DFT results

With HSE06 hybrid DFT, we obtain for GeSi₂ (001) (Pmna) (hydrogen-terminated film, 8.3 Å thick) an electron affinity χ of 3.2 eV. Calculations on Li₂B₂SeS₃ (C2) with HSE06 hybrid DFT yield a mean atomic volume of 15 Å³/atom. With HSE06 hybrid DFT, we obtain for the neutral oxygen vacancy (site 8 of 9) in La₅LuO₉ (lanthanum lutetium oxide) (P3m1) (periodic cell with 45 atoms) a calculated largest energy gap near the Fermi level of 4.079 eV and a calculated E_gap (HOMO-LUMO) of 0.747 eV. With PET-OMat-S+D3(BJ) (machine-learned potential), we obtain for a neutral As-on-B antisite (next to 3 As and 1 P) in Al3B3P4As2 (P3m1) (48-atom cell, from the pure elements) a ΔE_f of 2.0 eV. Calculations on CaV₂O₆ (calcium vanadium oxide) (C2/c) with DD-RSH-CAM yield a calculated largest energy gap near the Fermi level of 6.974 eV and a calculated E_gap (HOMO-LUMO) of 6.974 eV. With PET-OMAD-S (machine-learned potential), we obtain for the (100) surface plane of AgCd₂GaS₄ (silver cadmium gallium sulfide) (I4̄2m) (5.7 Å slab) a surface energy σ of 0.7 J/m2. Calculations on a neutral Sb interstitial in Bi2InSb3Te9 (P3m1) (45-atom cell, from the pure elements) with vdW-DF3-opt1 (remark: doubtful: it includes the strain energy of another functional's geometry) yield a ΔE_f of 1.0 eV. With HISS, we obtain for Ta2NbWC3 (R3m) a calculated bandgap of 0.0 eV. With r2SCAN meta-GGA, we obtain for V substituting for Sn in CdSnPSb (I212121) (1 in 8) a total spin magnetic moment of the cell of 1.001 Bohr magnetons and a largest atomic spin magnetic moment of 1.547 Bohr magnetons. With HSE06 hybrid DFT, we obtain for the neutral aluminum vacancy (site 1 of 6) in Al₆GaP₂As₅ (Imm2) (periodic cell with 28 atoms) a calculated E_gap (HOMO-LUMO) of 0.000 eV. Calculations on the (112̄0) surface plane of FrZnBi intermetallic (P6̄m2) (9.4 Å slab) with DFT (PBEsol) yield an electron affinity χ of 2.8 eV. With HSE06 hybrid DFT, we obtain for the (112̄0) surface plane of NaTl₂CrCl₆ (sodium thallium chromium chloride) (P3̄m1) (6.9 Å slab) a valence band maximum below the vacuum level of 7.7 eV. With MS-PBEl, we obtain for LaY2In6 (P6/mmm) a calculated bandgap of 0.0 eV. With EAM (force field), we obtain for Pt4Pd3Al (Fmmm) a mean atomic volume of 15 Å³/atom. Calculations on the (100) surface plane of LaNi₂BiSb (lanthanum nickel bismuth antimonide) (P4/nmm) (9.1 Å slab) with DFT (PBEsol) yield a DOS within ~0.2 eV of E_F of 0.641 states/eV per atom. With r2SCAN+D3(BJ)-ATM, we obtain for the neutral scandium vacancy (site 2 of 2) in Sc₃SiSe₂ (C2/c) (relative to the pure elements, supercell of 36 atoms) (remark: doubtful: it includes the strain energy of another functional's geometry) a ΔE_f of 3.0 eV.